DFT results

crystal; symmetry; case; functional; remark; result
orthorhombic Ta₂W₂As; Imm2; -; r2SCAN; with most of the surface rearranged; "degree of elongation of the equilibrium particle shape 1; flatness of the equilibrium crystal shape 1.67; Wulff area ratio A_{hkl}/A_total for the dominant form 43 %; ⟨γ⟩_Wulff 1.95 J m-2; energy of formation of a 5 nm nanocrystal 0.114 eV/atom; sphericity of the Wulff shape 0.86"
Ti3TaOs5Ge; P21/m; -; r2SCAN; -; E_f -0.57 eV/atom
triclinic PbBi₅O₇(NO₃)₄F; P1; -; optB86b-vdW; -; "D_calc 6.95 g/cm³; signed distance to the hull of all other phases (positive above) 31 meV per atom"
Cu16MnB15S32; P-4; -; r2SCANh; -; E_f -0.48 eV/atom
Lu3GaN; Pm-3m; -; r2SCAN; -; "D_calc 10.44 g/cm³; signed distance to the hull of all other phases (positive above) 20 meV per atom; cohesive energy 5.20 eV/atom; N(EF) 0.35 per eV per atom"
monoclinic La₄Nd₂O₉; C2/m; -; r2SCAN; 4f moments left out; net magnetic moment μ 0.00 Bohr magnetons per atom
orthorhombic CdBe₂S₃; Cmc2₁; (010)-oriented surface; r2SCAN; -; γ_surf 0.53 J m-2
tetragonal Be₄UN₄; P4/nbm; -; r2SCAN; -; average volume per atom 9.0 Å^3/atom